| crystal | space group | system | method | surface energy per unit area [J m-2] |
|---|---|---|---|---|
| OsSeS | Pca21 | (100) surface | r²SCAN | 1.3 |
| (001)-oriented monoclinic Sc$_{2}$Zr$_{3}$CoNi$_{4}$Sn$_{5}$ surface | C2 | - | r²SCAN | 1.8 |